ilmenite-type SnZnO3 (space group R-3, no. 148), +3.6% uniaxial strain along [0001], other dimensions held by HSE06 (remark: without LO-TO splitting) → highest Γ-point phonon frequency 625 cm^-1